According to DFT (PBEsol), a tetragonal FeSi2(101) slab (4.8 Å thick film) has a surface energy of 1.6 J/m².
According to vdW-DF2, an intermetallic CoPdNi2(110) slab (space group #123) (9.1 Å thick film) (remark: doubtful: it includes the strain energy of another functional's geometry) has a surface energy of 1.4 J/m².
According to PET-MAD-S 1.6 (machine-learned potential), a (110)-oriented surface of BaPdZnSb2 (barium palladium zinc antimonide) (space group #129) (4.8 Å thick film) has a surface energy of 0.6 J/m².
At the sX-LDA level, a Ga2Al3AsSb4(010) slab (space group #8) (4.3 Å thick film) (remark: doubtful: it includes the strain energy of another functional's geometry) shows a surface energy of 0.6 J/m².
At the DFT (r2SCAN) level, a (001)-oriented surface of ScPtGe (scandium platinum germanide) (space group #62) (14.8 Å thick film) shows a surface energy of 1.8 J/m².
At the DFT (PBEsol) level, a (001)-oriented surface of Hf2Sb (hafnium antimonide) (space group #139) (14.2 Å thick film) shows a surface energy of 2.5 J/m².
At the hybrid DFT (HSE06) level, an intermetallic Ni2AgIn2(11-20) slab (space group #156) (4.3 Å thick film) (remark: doubtful: it includes the strain energy of another functional's geometry) shows a surface energy of 1.0 J/m².
According to DFT (r2SCAN), a (11-20)-oriented surface of Ca2SnTe3 (calcium tin telluride) (space group #164) (6.7 Å thick film) has a surface energy of 0.6 J/m².
At the BEEF-vdW level, a (100)-oriented surface of BaNi2SnSb (barium nickel tin antimonide) (space group #129) (9.0 Å thick film) (remark: doubtful: it includes the strain energy of another functional's geometry) shows a surface energy of 0.7 J/m².
At the hybrid DFT (HSE06) level, an intermetallic MgAg3ZnGa(100) slab (space group #11) (22.2 Å thick film) (remark: doubtful: it includes the strain energy of another functional's geometry) shows a surface energy of 0.9 J/m².
According to DFT-LDA, an IrAsTe(001) slab (space group #14) (12.4 Å thick film) (remark: doubtful: it includes the strain energy of another functional's geometry) has a surface energy of 1.1 J/m².
At the optB86b-vdW level, an intermetallic NbCu2(101) slab (space group #139) (10.5 Å thick film) (remark: doubtful: it includes the strain energy of another functional's geometry) shows a surface energy of 2.2 J/m².
At the DFT (r2SCAN) level, a rock-salt PuSb(001) slab (15.4 Å thick film) shows a surface energy of 0.5 J/m².
According to DFT-LDA, a (001)-oriented surface of Ti2AlO5 (titanium aluminum oxide) (space group #63) (4.8 Å thick film) (remark: doubtful: it includes the strain energy of another functional's geometry) has a surface energy of 1.9 J/m².
At the MACE-MPA-0 (machine-learned potential) level, an intermetallic TaRuCo2(100) slab (space group #139) (7.4 Å thick film) shows a surface energy of 2.5 J/m².
At the DFT (PBEsol) level, a (100)-oriented surface of BaRhGe3 (barium rhodium germanide) (space group #107) (11.3 Å thick film) shows a surface energy of 0.9 J/m².
According to DFT-LDA, a (10-10)-oriented surface of Sc6FeSe2 (scandium iron selenide) (space group #189) (19.0 Å thick film) (remark: doubtful: it includes the strain energy of another functional's geometry) has a surface energy of 0.9 J/m².
At the AM05 level, a (100)-oriented surface of Rb2PdH4 (rubidium palladium hydride) (space group #139) (15.0 Å thick film) (remark: doubtful: it includes the strain energy of another functional's geometry) shows a surface energy of 0.2 J/m².
At the optB86b-vdW level, the (110) surface of Ti2V2Mn (space group I4/mmm) (8.5 Å film) (remark: doubtful: it includes the strain energy of another functional's geometry) shows a surface energy of 2.6 J/m².
According to vdW-DF, an intermetallic IrCoCuAl(110) slab (space group #216) (8.2 Å thick film) (remark: doubtful: it includes the strain energy of another functional's geometry) has a surface energy of 1.8 J/m².
According to DFT (PBEsol), the (001) surface of AgCu (space group Cmmm) (12.4 Å film) has a surface energy of 1.4 J/m².
At the hybrid DFT (HSE06) level, a (010)-oriented surface of Ir6Zn5Ge (iridium zinc germanide) (space group #65) (6.4 Å thick film) (remark: doubtful: it includes the strain energy of another functional's geometry) shows a surface energy of 2.0 J/m².
According to DFT (r2SCAN), an intermetallic Ta4Mo(001) slab (space group #139) (8.2 Å thick film) has a surface energy of 3.0 J/m².
At the r2SCAN+SOC level, the (001) surface of Au2Cu (space group I4/mmm) (21.9 Å film) (remark: doubtful: it includes the strain energy of another functional's geometry) shows a surface energy of 0.9 J/m².
At the DFT (r2SCAN) level, an In3Ga2As3Sb2(100) slab (space group #44) (4.3 Å thick film) shows a surface energy of 0.4 J/m².
At the hybrid DFT (HSE06) level, the (010) surface of Ba3Pd2Cu2 (space group C2/m) (4.4 Å film) (remark: doubtful: it includes the strain energy of another functional's geometry) shows a surface energy of 0.5 J/m².
At the DFT (r2SCAN) level, the (010) surface of Al5PAsSb3 (space group Imm2) (8.4 Å film) shows a surface energy of 0.7 J/m².
At the DFT (PBEsol) level, an intermetallic Ag2Cu3Al2(001) slab (space group #12) (13.8 Å thick film) shows a surface energy of 1.3 J/m².
At the SG4 level, an intermetallic Co4AgAl5(110) slab (space group #123) (6.0 Å thick film) (remark: doubtful: it includes the strain energy of another functional's geometry) shows a surface energy of 2.2 J/m².
At the optPBE-vdW level, the (001) surface of Pd4Au (space group Immm) (20.8 Å film) (remark: doubtful: it includes the strain energy of another functional's geometry) shows a surface energy of 1.8 J/m².
At the hybrid DFT (HSE06) level, an intermetallic V5GaAl2(100) slab (space group #139) (5.5 Å thick film) (remark: doubtful: it includes the strain energy of another functional's geometry) shows a surface energy of 2.2 J/m².
According to r2SCAN+rVV10, a Pb3Sn2S4Se(100) slab (space group #107) (8.3 Å thick film) has a surface energy of 0.3 J/m².